With GFN1-xTB (tight binding), we obtain for 24R-silicon carbide (under biaxial strain of +3% in the (0001) plane) a theoretical lowest direct bandgap of 2.808 eV. As measured, unstrained SiC (cubic, F-43m) has a smallest direct gap of 6.0 eV (300 K). With rev-vdW-DF2, we obtain for orthorhombic carbon (C) in #69 a lowest Γ-point phonon frequency excluding acoustic modes (imaginary reported as negative) of 855.2 1/cm.